Computed values

1. Al3O3N with an amorphous structure, one triplet O2 molecule, bottleneck of one cell, d(center–nearest atom) = 1.4 Å in the unperturbed host, guest–host d_min = 1.93 Å for O···Al: PBE0-D3(BJ) on r2SCAN+rVV10 geometries (remark: not checked against measurements; a learned potential made the glass; bonds of the glass change; the search can miss sites where the gas takes an electron or reacts; for the intact gas, which may also react with the glass; the gas reacts beyond the saddle; the gas is partly an ion, which semilocal DFT favours; some of the gas's spin passes to the glass; a lower path may be missing) gas permeation barrier, taken as the maximum insertion energy along the easiest path through the glass with respect to the free gas 5.31 eV, energy barrier for diffusion along the easiest path through the glass (highest point minus lowest-energy site) 3.64 eV
2. MgAl2O4 with an amorphous structure, one H2 molecule: rev-vdW-DF2 on r2SCAN+rVV10 geometries (remark: not checked against measurements; a learned potential made the glass; in some cells a lower path may be missing) activation energy for permeation, from the gas phase to the top of the easiest path through the glass (median of 5 cells) 1.83 eV, energy barrier for diffusion along the easiest path through the glass (highest point minus lowest-energy site, median of 5 supercells) 1.71 eV
3. borosilicate glass with four B to 15 Si (modelled as Si30B8O72), one NH3 molecule, at one cell's bottleneck, in a ring of 7 Si, 1 B and 8 O atoms, centred 2.19 Å from the nearest atom of the undisturbed glass, closest contact H to O 2.04 Å: rev-vdW-DF2 on r2SCAN+rVV10 geometries (remark: not checked against measurements; the glass is a bond-switching model; a lower path may be missing) gas permeation barrier, taken as the maximum insertion energy along the easiest path through the glass with respect to the free gas 0.85 eV, energy barrier for diffusion along the easiest path through the glass (highest point minus lowest-energy site) 1.88 eV
4. amorphous MgSiO3, one Kr atom, at one cell's bottleneck, in a ring of 3 Mg, 6 Si and 9 O atoms, centred 1.11 Å from the nearest atom of the undisturbed glass, closest contact Kr to O 2.61 Å: r2SCAN+rVV10 (remark: not checked against measurements; a learned potential made the glass; bonds of the glass change; a lower path may be missing) gas permeation barrier, taken as the maximum insertion energy along the easiest path through the glass with respect to the free gas 4.29 eV, energy barrier for diffusion along the easiest path through the glass (highest point minus lowest-energy site) 3.18 eV, ZPVE contribution to the permeation energy barrier 0.02 eV
5. bond-switching model of amorphous SiO2 at normal density, one Cl2 molecule, at one cell's bottleneck, in a ring of 8 Si and 8 O atoms, centred 2.34 Å from the nearest atom of the undisturbed glass, closest contact Cl to O 2.75 Å: PBE0-D3(BJ) on r2SCAN+rVV10 geometries (remark: not checked against measurements; the glass is a bond-switching model) gas permeation barrier, taken as the maximum insertion energy along the easiest path through the glass with respect to the free gas 0.66 eV, energy barrier for diffusion along the easiest path through the glass (highest point minus lowest-energy site) 1.14 eV
6. ZnSnO3 with an amorphous structure, one H2 molecule, bottleneck of one cell, d(center–nearest atom) = 1.38 Å in the unperturbed host, guest–host d_min = 1.87 Å for H···Zn: r2SCAN on r2SCAN+rVV10 geometries (remark: not checked against measurements; a learned potential made the glass; bonds of the glass change; for the intact gas, which may also react with the glass; the gas reacts beyond the saddle; the energy may include a settling of the glass) gas permeation barrier, taken as the maximum insertion energy along the easiest path through the glass with respect to the free gas 1.74 eV, energy barrier for diffusion along the easiest path through the glass (highest point minus lowest-energy site) 1.35 eV
7. Zr2Al2O7 with an amorphous structure, one Ar atom, at one cell's bottleneck, in a ring of 6 Zr and 6 O atoms, centred 1.05 Å from the nearest atom of the undisturbed glass, closest contact Ar to O 2.49 Å: r2SCAN on r2SCAN+rVV10 geometries (remark: not checked against measurements; a learned potential made the glass; bonds of the glass change; one of the path's saddles is unconfirmed, so the barrier may be too low; a lower path may be missing) gas permeation barrier, taken as the maximum insertion energy along the easiest path through the glass with respect to the free gas 7.18 eV, energy barrier for diffusion along the easiest path through the glass (highest point minus lowest-energy site) 4.75 eV